Computed values

According to PBE, K2AlInTe4 (I-42m) has a longitudinal sound speed in the polycrystalline material of 2.651 km/s, a transverse acoustic velocity vT in polycrystalline form of 1.524 km/s and a Debye temperature ΘD from the average sound velocity of 153.9 K.
At the PBE level, MgCdZnO3 (P3m1, #156) shows a unit-cell edge length a of 3.140 Å and a lattice parameter c of 7.808 Å.
At the PBE level, O_i⁰ in GaAl5N6 (Cm, #8) (36-site supercell) shows a max. displacement of host atoms of 0.635 Å.
At the PBEsol+D3 level, Al2In2AsSb3 (Amm2) (remark: doubtful: it includes the strain energy of another functional's geometry) shows a heat of formation of -0.12 eV/atom.
At the r²SCANh level, Ga4SeS3 (P3m1, #156) shows a calculated largest eigenvalue gap in the neighborhood of the Fermi level of 2.237 eV and a calculated electronic gap between occupied and empty levels of 2.237 eV.
At the GFN1-xTB (tight binding) level, GeSi7 (Pm) shows a calculated bandgap of 0.47 eV.
At the PBE level, the (001) surface of CrB-type CaSi (Cmcm) (9.7 Å film) (remark: doubtful) shows a DOS within ~0.2 eV of EF of 0.248 states/eV per atom.
According to revPBE, the (11-20) surface of delta-WN (P-6m2) (7.2 Å film) has a DOS within ~0.2 eV of EF of 0.614 states/eV per atom.
At the PBEsol level, Zr_Ti in HfTiSi2 (Pmn21, #31) (dopant: Zr, 12.5%) shows a unit-cell edge length a of 3.696 Å, a unit cell dimension b of 6.681 Å, a lattice parameter c of 5.119 Å, an avg. dopant–NN distance (7 neighbors) of 2.683 Å and an atomic volume change ΔΩ/Ω0 of 1.228 %.
At the PET-OMat-S (machine-learned potential) level, PtNiSi (I-4m2, #119) shows an average volume per atom of 14.1 Å³/atom.
At the r2SCAN level, In4P2AsSb (P1, #1) shows a calculated bandgap of 0.00 eV.
At the optB88-vdW level, PdPtHgTe3 (C2/m, #12) shows an average volume per atom of 25.6 Å³/atom.
According to SevenNet-0+D3(BJ) (machine-learned potential), Zn2PI (R3m) (remark: without LO-TO splitting) has a highest phonon wavenumber at q = 0 (without LO–TO splitting) of 330 1/cm.
According to PBE, Cl_O in pyrite-type magnesium dioxide (dopant: Cl, 12.5%) has a total spin moment ms of the cell of 1 μ_B and a largest local spin magnetic moment μ_spin of 0.493 μ_B.
At the PBE level, Cd2SeTe (P3m1, #156) (remark: doubtful: the gap is so narrow that the bands may be crossed or inverted) shows a calculated lowest direct bandgap of 0.141 eV.
At the PBEsol level, a (111) film of Sc3In (about 8 Å thick, with Al for the outermost In) shows a ⟨dNN⟩ of 3.071 Å, a height difference Δz between the highest and lowest atoms of 5.195 Å and a nearest-neighbor distance between a substituted site and the rest of the film of 2.994 Å.